[DFT-HSE06] indium bismuthide (InBi) [P4/nmm, #129], As dopant on a Bi site (AsBi), 1 in 16: substitution energy E_sub = 0.1 eV
[BEEF-vdW] Zr5NbCN5 [P4/mmm, #123], Ta dopant on a Nb site (TaNb), 1 in 4: substitution energy E_sub = 0.3 eV
[DFT-HSE06] dinickel germanide (Ni2Ge) [P-62m, #189], Al dopant on a Ge site (AlGe) (site 1 of 2), 1 in 9 (remark: doubtful: it relaxed to a cell whose proportions differ from the given one's by over 8%): substitution energy E_sub = 0.0 eV
[DFT-PBEsol] NbAu3 intermetallic [P4/mmm, #123], Ag dopant on an Au site (AgAu) (next to 8 Au and 4 Nb), 1 in 24: substitution energy E_sub = 0.4 eV
[optB88-vdW] K3ScTa2O9 (potassium scandium tantalum oxide) [P-3m1, #164], W dopant on a Ta site (WTa), 1 in 6 (remark: doubtful: it includes the strain energy of another functional's geometry): substitution energy E_sub = 0.4 eV
[SevenNet-0 (machine-learned potential)] HfTeH2 [R3m, #160], As dopant on a Te site (AsTe), 1 in 16: substitution energy E_sub = 0.2 eV
[DFT-r2SCAN] Sc3InO2 [Pmmn], Cd substituting for In, 1 in 4: substitution energy E_sub = 0.5 eV
[DFT (LDA)] stannite Cu2ZnGeSe4 [I-42m], Te substituting for Cu, 1 in 10 (remark: doubtful: it includes the strain energy of another functional's geometry): substitution energy E_sub = 2.5 eV
[SevenNet-0 (machine-learned potential)] ordered In0.625Al0.375N [Pm, #6], S dopant on a N site (SN) (site 1 of 6), 1 in 16: substitution energy E_sub = 0.3 eV
[DFT-PBEsol] Rh5Sn3 intermetallic [Cmmm, #65], In dopant on a Sn site (InSn) (8-fold site), 1 in 12: substitution energy E_sub = 0.5 eV
[DFT-PBEsol] NbMo2Se4Te2, Bi dopant on a Mo site (BiMo) (next to 6 Se) in a sheet, 1 in 6: substitution energy E_sub = 3.4 eV
[DFT-PBEsol] LiCo6Ge6 (lithium cobalt germanide) [P-31m, #162], Sb dopant on a Ge site (SbGe) (site 3 of 3), 1 in 18: substitution energy E_sub = 0.0 eV
[DFT-PBEsol] TiW2 intermetallic [Fd-3m, #227], Zr dopant on a Ti site (ZrTi), 1 in 8: substitution energy E_sub = -0.5 eV
[DFT-PBEsol] ordered In0.5Al0.5As0.5Sb0.5 [R3m, #160], Ga dopant on an Al site (GaAl), 1 in 7: substitution energy E_sub = 0.1 eV
[SCAN+rVV10] wurtz-stannite Ag2CdSiS4, Ga dopant on a Cd site (GaCd), 1 in 4 (remark: doubtful: it includes the strain energy of another functional's geometry): substitution energy E_sub = 1.3 eV
[N12] strontium orthostannate (Sr2SnO4) [P42/ncm, #138], Cd dopant on a Sr site (CdSr), 1 in 8: substitution energy E_sub = 3.9 eV